crystal & space group & system & functional & remark & result \\
\hline
trigonal C1 Ge3 Si2 & P3m1 & sheared by +4.5% between the [11$\bar{2}$0] and [0001] axes & r2SCAN+rVV10 & - & density of states within about 0.2 eV of the Fermi level 0.098 states/eV per atom \\
trigonal Cd3 S3 Te1 Zn1 & P3m1 & -2% uniaxial deformation along [11$\bar{2}$0] & DFT-PBEsol & - & energy relative to the unstrained cell 1.487 meV/atom; uniaxial stress, positive in tension -0.925 GPa \\
rhombohedral La2 Pt1 & R$\bar{3}$m & - & DFT-PBEsol & without LO-TO splitting & highest zone-center phonon frequency 132 cm⁻¹ \\
Fe13Ni & Amm2 & - & PET-OMat-S (machine-learned potential) & - & formation energy 0.06 eV per atom \\
Cu2SnSe2Te & Imm2 & - & DFT-PBEsol & - & volume 24.3 Å³ per atom \\
tetragonal Ir1 Sc2 & I4/mcm & - & DFT-r2SCAN & - & density 7.737 g/cm³; mean distance to the nearest neighbour 2.779 Å; lattice constant a 6.431 Å; lattice constant c 5.856 Å; mean distance from the Sc site to its 15 nearest neighbours 3.270 Å \\
2H-tungsten telluride & - & +1.5% uniaxial deformation along [11$\bar{2}$0] & HLE17 & - & median energy of the optical transitions 3.104 eV \\
orthorhombic As1 Lu1 O1 V1 & Pmma & - & DFT-HSE06 & - & net magnetic moment 0.00 μB per atom \\